Compound & Space group & System & Method & Remark & Result \\
\hline
InAl2N3 & P3m1 & +2.25% biaxial strain in the (10-10) plane & PBEsol & doubtful & static dielectric constant 11 \\
Cs4Ca2TeS3 & Cm & - & HSE12 & - & hole mass (harmonic mean over directions) 1.355 m_e; highest zone-centre vibration of the computed cell 297.5 cm⁻¹; energy of mixing from Cs2CaTe2 and Cs2CaS2 in the Ibam structure 4.949 meV/atom \\